We ran PET-MAD-S 1.6 (machine-learned potential) on Al2Se5 (I4/m) (-0.5% biaxial strain parallel to (001)) and found that its mean atomic volume is 25.1 Å³/atom.

We ran SCAN on NiTa (P4/nmm) and found that its mean atomic volume is 14.0 Å³/atom.

We ran PET-OMAD-S (machine-learned potential) on ZnTaGe2 (P4/mmm) and found that its mean atomic volume is 16.1 Å³/atom.

When NbVC2 (Pmm2) is calculated with r2SCAN+rVV10, the mean atomic volume is 10.4 Å³/atom.

When Fe3WSi2 (P4/mmm) (-0.75% strain applied along the [100] axis) is calculated with PBEsol, the mean atomic volume is 11.0 Å³/atom.

We ran optPBE-vdW on InSnRbBr4Cl2 (C2) and found that its mean atomic volume is 37.1 Å³/atom.

When GaAl2YN4 (Pmm2) is calculated with r2SCAN, the mean atomic volume is 12.3 Å³/atom.

We ran rev-vdW-DF2 on ZnPdMg5 (P4/mmm) and found that its mean atomic volume is 20.8 Å³/atom.